First-principles data

When MnFePdSi (F-43m) is calculated with MACE-MPA-0 (machine-learned potential), the compression modulus is 156 GPa.
We ran PET-OMAD-S (machine-learned potential) on HfZr2N3 (Immm) and found that its compression modulus is 250 GPa.
When intermetallic AuCuSn2 (P-3m1, trigonal) is calculated with PET-OMAD-S (machine-learned potential), the compression modulus is 85 GPa.
We ran MACE-MPA-0 (machine-learned potential) on AlGaInO6Sc (Cm, monoclinic) and found that its compression modulus is 126 GPa.
We ran DFT-PBEsol on Na4SeSO8 (F222) and found that its compression modulus is 41 GPa.
When Ga3In3P5Sb (Pm, monoclinic) is calculated with PET-OMat-S (machine-learned potential), the compression modulus is 59 GPa.
When the lithium gallium silicide LiGaSi (F-43m, cubic) is calculated with PET-OMat-S (machine-learned potential), the compression modulus is 63 GPa.
We ran PET-OMAD-S (machine-learned potential) on ordered In0.25Ga0.25Al0.5As0.25Sb0.75 (Pm, monoclinic) and found that its compression modulus is 50 GPa.
When HfNi3Sn3TiZr (Cm, monoclinic) is calculated with SevenNet-0 (machine-learned potential), the compression modulus is 121 GPa.
We ran SevenNet-l3i5 (machine-learned potential) on AlGa2In3O12Zn3 (Cm, monoclinic) and found that its compression modulus is 157 GPa.
When ordered Ba0.5Sr0.5FCl (Imma, orthorhombic) is calculated with SevenNet-l3i5+D3(BJ) (machine-learned potential), the compression modulus is 46 GPa.
We ran PET-OMAD-S (machine-learned potential) on ordered Ta0.8Nb0.2C (R-3m, rhombohedral) and found that its compression modulus is 300 GPa.
When Nb2Si3C5 (Imm2) is calculated with PET-MAD-S 1.6 (machine-learned potential), the compression modulus is 177 GPa.
When Al2As3GaIn3Sb3 (Cm, monoclinic) is calculated with PET-MAD-S 1.6 (machine-learned potential), the compression modulus is 52 GPa.
We ran rigid-ion Morse (force field) on MgO4SiZn (Imma, orthorhombic) and found that its compression modulus is 189 GPa.
We ran MACE-MPA-0+D3(BJ) (machine-learned potential) on CaSn3SeS3 (P4/mmm) and found that its compression modulus is 58 GPa.
When ordered LiTa0.5Nb0.5O3 (R3, rhombohedral) is calculated with DFT-PBEsol, the compression modulus is 121 GPa.
We ran PET-OMat-S (machine-learned potential) on the titanium cobalt nickel silicide Ti2CoNiSi2 (Pmn21, orthorhombic) and found that its compression modulus is 169 GPa.
When CGe7 (P-43m, cubic) is calculated with MACE-MPA-0 (machine-learned potential), the compression modulus is 78 GPa.
When the titanium aluminum silicide Ti4Al3Si5 (Cm, monoclinic) is calculated with DFT-PBEsol, the compression modulus is 129 GPa.
When CGe2Si7 (Cm, monoclinic) is calculated with PET-OMAD-S (machine-learned potential), the compression modulus is 96 GPa.
When ordered ScSbSe1.5Te1.5 (Pm, monoclinic) is calculated with SevenNet-0 (machine-learned potential), the compression modulus is 12 GPa.
We ran PET-MAD-S 1.6 (machine-learned potential) on CdHgSSe (P3m1) and found that its compression modulus is 52 GPa.
We ran MACE-MPA-0+D3(BJ) (machine-learned potential) on the scandium gallium oxide ScGa3O6 (R-3, rhombohedral) and found that its compression modulus is 160 GPa.